Simulation summary

PBE0@PBE gives Na4ZrCO6 (C2) (-1.5% biaxial strain in the (010) plane) a computed bandgap energy of 5.89 eV.
PBE+D3(BJ) gives InAlSe₂Te (Cm) (ε_[100] = +1.5%, uniaxial) a computed bandgap energy of 0.00 eV.
HSE06 gives Ga₃As₂P (P3m1) a computed bandgap energy of 1.77 eV.
HSE06@PBE predicts that Y2GeSiO7 (Cm) (-0.5% uniaxial strain along [001]) has a computed bandgap energy of 6.16 eV.